Calculated properties

r²SCAN+U predicts that triclinic Ni₄OF₆ (P1̄, triclinic) has a calculated band gap of 3.1 eV.

DFT-r2SCAN gives orthorhombic CsSc₃O₅ (Pmmm, orthorhombic) a calculated band gap of 3.8 eV.

DFT-HSE06 gives MgTiSi2Te6 (R3) a calculated band gap of 1.3 eV.

GW (G0W0 from r²SCAN) gives Rb2BeSiO4 (P63mc) a calculated band gap of 6.7 eV.

r²SCANh predicts that cubic NaDyCu₆O₈ (Pm3̄, cubic) (remark: 4f levels left out) has a calculated band gap of 1.6 eV.

HSE06+D3 predicts that rhombohedral MgSnS₂ (R3̄m, rhombohedral) has a calculated band gap of 0.7 eV.

evGW0 gives triclinic Tl₄SiCS₆ (P1̄, triclinic) a calculated band gap of 2.8 eV.

DFT-HSE06 predicts that NiMnF8 (P-421m) has a calculated band gap of 3.1 eV.

DFT-HSE06 gives orthorhombic RuOs₂Te₆ (Pbca, orthorhombic) a calculated band gap of 0.5 eV.

DFT-r2SCAN predicts that monoclinic Sr₅Nb₂O₁₀ (C2, monoclinic) has a calculated band gap of 3.2 eV.

an optimally tuned hybrid with spin-orbit coupling predicts that orthorhombic K₂VSbSeS₄ (Pnma, orthorhombic) has a calculated band gap of 3.0 eV.

DFT-HSE06 predicts that triclinic Sc₆HfNb₅O₂₄ (P1̄, triclinic) has a calculated band gap of 4.9 eV.